Relaxed structures from a DFT study of InAs (F-43m); under a constant hydrostatic tension of 2 GPa, in tension along [111]

They can include metastable forms, forms that only their symmetry keeps from distorting, and reference structures, such as a clean host or a free molecule. Many lattices were held, and may come from another functional.

The crystal (InAs), relaxed in r2SCAN with its tensile strain held at 1% and its other strains free, under a hydrostatic tension of 2 GPa:
{"group": "R3m", "cell": {"a": 4.367, "c": 10.824}, "sites": [["As", "3a", 0, 0, 0.2495], ["In", "3a", 0, 0, 0.0005]]}

The crystal (InAs), relaxed in r2SCAN with its tensile strain held at 2.5% and its other strains free, under a hydrostatic tension of 2 GPa:
{"group": "R3m", "cell": {"a": 4.356, "c": 10.985}, "sites": [["As", "3a", 0, 0, 0.2487], ["In", "3a", 0, 0, 0.0013]]}

The crystal (InAs), relaxed in r2SCAN with its tensile strain held at 5% and its other strains free, under a hydrostatic tension of 2 GPa:
{"group": "R3m", "cell": {"a": 4.34, "c": 11.253}, "sites": [["As", "3a", 0, 0, 0.2479], ["In", "3a", 0, 0, 0.0021]]}

The crystal (InAs), relaxed in r2SCAN with its tensile strain held at 7.5% and its other strains free, under a hydrostatic tension of 2 GPa:
{"group": "R3m", "cell": {"a": 4.327, "c": 11.521}, "sites": [["As", "3a", 0, 0, 0.7526], ["In", "3a", 0, 0, 0.9974]]}

The crystal (InAs), relaxed in r2SCAN with its tensile strain held at 10% and its other strains free, under a hydrostatic tension of 2 GPa:
{"group": "R3m", "cell": {"a": 4.318, "c": 11.789}, "sites": [["As", "3a", 0, 0, 0.2474], ["In", "3a", 0, 0, 0.0026]]}

The crystal (InAs), relaxed in r2SCAN with its tensile strain held at 12.5% and its other strains free, under a hydrostatic tension of 2 GPa:
{"group": "R3m", "cell": {"a": 4.314, "c": 12.057}, "sites": [["As", "3a", 0, 0, 0.2482], ["In", "3a", 0, 0, 0.0018]]}

The crystal (InAs), relaxed in r2SCAN with its tensile strain held at 15% and its other strains free, under a hydrostatic tension of 2 GPa:
{"group": "R3m", "cell": {"a": 4.314, "c": 12.325}, "sites": [["As", "3a", 0, 0, 0.7503], ["In", "3a", 0, 0, 0.9997]]}

The crystal (InAs), relaxed in r2SCAN with its tensile strain held at 17.5% and its other strains free, under a hydrostatic tension of 2 GPa:
{"group": "R3m", "cell": {"a": 4.32, "c": 12.593}, "sites": [["As", "3a", 0, 0, 0.7479], ["In", "3a", 0, 0, 0.0021]]}

The crystal (InAs), relaxed in r2SCAN with its tensile strain held at 16.25% and its other strains free, under a hydrostatic tension of 2 GPa:
{"group": "R3m", "cell": {"a": 4.317, "c": 12.459}, "sites": [["As", "3a", 0, 0, 0.2509], ["In", "3a", 0, 0, 0.9991]]}

The crystal (InAs), relaxed in r2SCAN with its tensile strain held at 14.08% and its other strains free, under a hydrostatic tension of 2 GPa:
{"group": "R3m", "cell": {"a": 4.314, "c": 12.226}, "sites": [["As", "3a", 0, 0, 0.7509], ["In", "3a", 0, 0, 0.9991]]}

The crystal (InAs), relaxed in PBEsol with its tensile strain held at 1% and its other strains free, under a hydrostatic tension of 2 GPa:
{"group": "R3m", "cell": {"a": 4.351, "c": 10.788}, "sites": [["As", "3a", 0, 0, 0.2494], ["In", "3a", 0, 0, 0.0006]]}

The crystal (InAs), relaxed in PBEsol with its tensile strain held at 2.5% and its other strains free, under a hydrostatic tension of 2 GPa:
{"group": "R3m", "cell": {"a": 4.341, "c": 10.949}, "sites": [["As", "3a", 0, 0, 0.2487], ["In", "3a", 0, 0, 0.0013]]}

The crystal (InAs), relaxed in PBEsol with its tensile strain held at 5% and its other strains free, under a hydrostatic tension of 2 GPa:
{"group": "R3m", "cell": {"a": 4.324, "c": 11.216}, "sites": [["As", "3a", 0, 0, 0.7523], ["In", "3a", 0, 0, 0.9977]]}

The crystal (InAs), relaxed in PBEsol with its tensile strain held at 7.5% and its other strains free, under a hydrostatic tension of 2 GPa:
{"group": "R3m", "cell": {"a": 4.311, "c": 11.483}, "sites": [["As", "3a", 0, 0, 0.7528], ["In", "3a", 0, 0, 0.9972]]}

The crystal (InAs), relaxed in PBEsol with its tensile strain held at 10% and its other strains free, under a hydrostatic tension of 2 GPa:
{"group": "R3m", "cell": {"a": 4.301, "c": 11.75}, "sites": [["As", "3a", 0, 0, 0.247], ["In", "3a", 0, 0, 0.003]]}

The crystal (InAs), relaxed in PBEsol with its tensile strain held at 12.5% and its other strains free, under a hydrostatic tension of 2 GPa:
{"group": "R3m", "cell": {"a": 4.295, "c": 12.017}, "sites": [["As", "3a", 0, 0, 0.7524], ["In", "3a", 0, 0, 0.9976]]}

The crystal (InAs), relaxed in PBEsol with its tensile strain held at 17.5% and its other strains free, under a hydrostatic tension of 2 GPa:
{"group": "R3m", "cell": {"a": 4.301, "c": 12.551}, "sites": [["As", "3a", 0, 0, 0.2511], ["In", "3a", 0, 0, 0.9989]]}

The crystal (InAs), relaxed in PBEsol with its tensile strain held at 16.25% and its other strains free, under a hydrostatic tension of 2 GPa:
{"group": "R3m", "cell": {"a": 4.298, "c": 12.417}, "sites": [["As", "3a", 0, 0, 0.2499], ["In", "3a", 0, 0, 0.0001]]}

The crystal (InAs), relaxed in PBEsol with its tensile strain held at 15% and its other strains free, under a hydrostatic tension of 2 GPa:
{"group": "R3m", "cell": {"a": 4.296, "c": 12.284}, "sites": [["As", "3a", 0, 0, 0.751], ["In", "3a", 0, 0, 0.999]]}

The crystal (InAs), relaxed in RPBE with its tensile strain held at 1% and its other strains free, under a hydrostatic tension of 2 GPa:
{"group": "R3m", "cell": {"a": 4.495, "c": 11.134}, "sites": [["As", "3a", 0, 0, 0.2496], ["In", "3a", 0, 0, 0.0004]]}

The crystal (InAs), relaxed in RPBE with its tensile strain held at 2.5% and its other strains free, under a hydrostatic tension of 2 GPa:
{"group": "R3m", "cell": {"a": 4.485, "c": 11.299}, "sites": [["As", "3a", 0, 0, 0.751], ["In", "3a", 0, 0, 0.999]]}

The crystal (InAs), relaxed in RPBE with its tensile strain held at 5% and its other strains free, under a hydrostatic tension of 2 GPa:
{"group": "R3m", "cell": {"a": 4.473, "c": 11.575}, "sites": [["As", "3a", 0, 0, 0.7515], ["In", "3a", 0, 0, 0.9985]]}

The crystal (InAs), relaxed in RPBE with its tensile strain held at 7.5% and its other strains free, under a hydrostatic tension of 2 GPa:
{"group": "R3m", "cell": {"a": 4.464, "c": 11.851}, "sites": [["As", "3a", 0, 0, 0.2484], ["In", "3a", 0, 0, 0.0016]]}

The crystal (InAs), relaxed in RPBE with its tensile strain held at 10% and its other strains free, under a hydrostatic tension of 2 GPa:
{"group": "R3m", "cell": {"a": 4.459, "c": 12.126}, "sites": [["As", "3a", 0, 0, 0.751], ["In", "3a", 0, 0, 0.999]]}

The crystal (InAs), relaxed in RPBE with its tensile strain held at 15% and its other strains free, under a hydrostatic tension of 2 GPa:
{"group": "R3m", "cell": {"a": 4.46, "c": 12.677}, "sites": [["As", "3a", 0, 0, 0.2526], ["In", "3a", 0, 0, 0.9974]]}

The crystal (InAs), relaxed in RPBE with its tensile strain held at 13.75% and its other strains free, under a hydrostatic tension of 2 GPa:
{"group": "R3m", "cell": {"a": 4.459, "c": 12.54}, "sites": [["As", "3a", 0, 0, 0.7486], ["In", "3a", 0, 0, 0.0014]]}

The crystal (InAs), relaxed in RPBE with its tensile strain held at 12.5% and its other strains free, under a hydrostatic tension of 2 GPa:
{"group": "R3m", "cell": {"a": 4.457, "c": 12.402}, "sites": [["As", "3a", 0, 0, 0.7495], ["In", "3a", 0, 0, 0.0005]]}

The crystal (InAs), relaxed in RPBE with its tensile strain held at 11.88% and its other strains free, under a hydrostatic tension of 2 GPa:
{"group": "R3m", "cell": {"a": 4.457, "c": 12.333}, "sites": [["As", "3a", 0, 0, 0.25], ["In", "3a", 0, 0, 0]]}
